Computed values

Formula	Symmetry	Case	Method	γ_surf [J/m2]
galenobismutite (PbBi2S4)	-	(100) slab	DFT (r2SCAN)	0.22
tetragonal AgCd2AlTe4(110) slab	I-42m	-	r²SCAN+rVV10	0.41
Ta2Co	I4/mcm	(100) surface, no spin	DFT (r2SCAN)	3.06
rhombohedral Na6GaGe2(0001) slab	R-3m	-	r²SCAN+rVV10	0.37